DFT results

* amorphous InGaO_x (In/Ga = 2/1), O atom (bonded to 2 In and 1 Ga; 3.54 Å from the defect) at an O vacancy (charge 0; the missing O was bonded to 3 In and 1 Ga; nearest metals In at 2.0 Å, In at 2.1 Å, In at 2.1 Å, Ga at 2.3 Å and Ga at 4.0 Å): r²SCAN (remark: not checked against measurements; a learned potential made the glass; it may ionize in a larger cell; with the core hole its sign may differ) ΔE_B(O 1s, initial state) with respect to the pristine-film O average -0.39 eV, initial-state contribution to the O 1s binding energy shift, referenced to the same atom with no defect present -0.01 eV
* amorphous In-Ga oxide (In:Ga = 1:2), O atom (bonded to 1 In and 2 Ga; 2.79 Å from the defect) at an O vacancy (charge +2; the missing O was bonded to 1 In and 2 Ga; nearest metals Ga at 1.8 Å, In at 2.1 Å, Ga at 2.6 Å, Ga at 3.2 Å and In at 3.3 Å): HSE06 on r2SCAN geometries (remark: such values missed their lab check; a learned potential made the glass; includes a lasting rearrangement of the glass) nuclear quadrupole coupling constant C_Q of ¹⁷O 5.71 MHz
* HZO in Pc, Sb_Hf, net spin moment: 1 μB for charge 0, 0 μB for charge -1: DD-r2SCAN (remark: one charge is never the lowest (negative U); such values missed their lab check) full width at half maximum of the emission band at 0 K for electron capture at charge 0 0.59 eV
* the reaction Rh(acac)(CO)2* → Rh(acac)(CO)* + CO* on Rh(211) precovered with 5.6 Al per nm², 1.78 nm² cell, acac: acetylacetonate: harmonic transition-state theory on rev-vdW-DF2 (remark: this method missed its lab check on clean surfaces' barriers; it may split as it lands; may be too fast, as any rise to the separated fragments isn't counted) lg(k_fwd/s⁻¹) at 200 °C 10.7, lg(k_fwd/s⁻¹) at 300 °C 11.0, lg(k_fwd/s⁻¹) at 400 °C 11.3